{"compound": "cubic perovskite CsCdF3", "space_group": "Pm-3m, No. 221", "system": "uniaxial strain ∥ [110]: +2%, transverse dimensions constant", "method": "RPBE", "calculated Eg (direct) [eV]": 4.560}
{"compound": "InAlO3", "space_group": "C2/m, No. 12", "method": "HSE06@PBE", "calculated Eg (direct) [eV]": 4.402}
{"compound": "ZrPCl", "space_group": "P3m1", "system": "-2.4% biaxial strain in the (0001) plane", "method": "LDA", "calculated Eg (direct) [eV]": 1.490}
{"compound": "IF3", "space_group": "Cmc2_1, No. 36", "method": "HSE06@PBE", "calculated Eg (direct) [eV]": 3.327}